{"compound": "EuMg2As2", "space_group": "P-3m1", "system": "(0001) surface", "method": "r²SCAN", "surface energy [J/m²]": 0.72}